{"formula": "Na2Pd3", "sg": "C2/m", "xc": "PBEsol+SOC", "density of states within about 0.4 eV of the Fermi level [states/eV per atom]": 0.763}
{"formula": "MnFeAgAl3", "sg": "I4/mmm", "xc": "DFT (LDA)", "density of states within about 0.4 eV of the Fermi level [states/eV per atom]": 0.768, "spin polarisation near the Fermi level [%]": -55.09, "largest spin moment on one atom [μB]": 1.592}
{"formula": "W3Zn2CdAl6", "sg": "Fmmm", "xc": "AM05", "density of states within about 0.4 eV of the Fermi level [states/eV per atom]": 0.140}
{"formula": "Sn5GeSi3C3", "sg": "Cm", "xc": "DFT-HSE06", "density of states within about 0.4 eV of the Fermi level [states/eV per atom]": 0.053}
{"formula": "Pd2CuSn", "sg": "Fmmm", "xc": "DFT-PBEsol", "density of states within about 0.4 eV of the Fermi level [states/eV per atom]": 0.379, "highest zone-centre vibration of the computed cell [cm⁻¹]": 216.8}
{"formula": "Ta2NiAl3", "sg": "P6_3/mmc", "xc": "DFT (LDA)", "density of states within about 0.4 eV of the Fermi level [states/eV per atom]": 0.436}
{"formula": "YMn2Al2C", "sg": "P4/mmm", "xc": "DFT-PBEsol", "density of states within about 0.4 eV of the Fermi level [states/eV per atom]": 0.540, "spin polarisation near the Fermi level [%]": -14.04, "largest spin moment on one atom [μB]": 0.948}
{"formula": "Hf5TiS6", "sg": "P-62m", "case": "-1% biaxial strain in the (0001) plane", "xc": "DFT (LDA)", "density of states within about 0.4 eV of the Fermi level [states/eV per atom]": 0.155, "energy relative to the unstrained cell [meV/atom]": 2.753, "mean in-plane stress, positive in tension [GPa]": -2.631}
{"formula": "PtMgIn", "sg": "F-43m", "xc": "WC", "density of states within about 0.4 eV of the Fermi level [states/eV per atom]": 0.432}
{"formula": "Cd5AuAg2", "sg": "Immm", "xc": "MS-PBEl", "density of states within about 0.4 eV of the Fermi level [states/eV per atom]": 0.245}
{"formula": "AuSn2Sb", "sg": "C2/m", "xc": "r2SCAN+SOC", "density of states within about 0.4 eV of the Fermi level [states/eV per atom]": 0.421}
{"formula": "Ga2Al4N5As", "sg": "Cm", "xc": "DFT (LDA)", "density of states within about 0.4 eV of the Fermi level [states/eV per atom]": 0.040}
{"formula": "Zn3Ag5Al4", "sg": "Cm", "xc": "DFT-PBEsol", "density of states within about 0.4 eV of the Fermi level [states/eV per atom]": 0.193, "shear modulus (Hill average) [GPa]": 50.88, "Young's modulus (Hill average) [GPa]": 131.5, "highest zone-centre vibration of the computed cell [cm⁻¹]": 269.2, "Poisson's ratio (Hill average)": 0.292, "longitudinal speed of sound in a polycrystal [km/s]": 4.806}
{"formula": "WNi2Pd2", "sg": "Cm", "xc": "DFT-r2SCAN", "density of states within about 0.4 eV of the Fermi level [states/eV per atom]": 0.829, "highest zone-centre vibration of the computed cell [cm⁻¹]": 241.6, "energy of mixing from WPd4 and WNi4 in the I4/m structure [meV/atom]": 60.71}
{"formula": "Cu3SbTe4", "sg": "C2/m", "xc": "DFT-HSE06", "density of states within about 0.4 eV of the Fermi level [states/eV per atom]": 0.326, "highest zone-centre vibration of the computed cell [cm⁻¹]": 210.1}
{"formula": "Sc4ZnCd3Sn4", "sg": "Imm2", "xc": "rev-vdW-DF2", "density of states within about 0.4 eV of the Fermi level [states/eV per atom]": 0.474}